Formula & Space group & Case & Method & Result \\
\hline
1T-VSe2 & - & +4.5% shear deformation between [1-100] and [11-20] & r2SCAN+D3(BJ) & mean nearest-neighbor separation 2.464 angstrom; d_min(V–first shell) 2.464 angstrom; maximum first-shell bond length around vanadium 2.515 angstrom \\
IBrCl2 & P-1 & at 4 GPa & MACE-MPA-0+D3(BJ) (machine-learned potential) & softest optical mode frequency at q = 0 (negative if unstable) 54.89 cm⁻¹ \\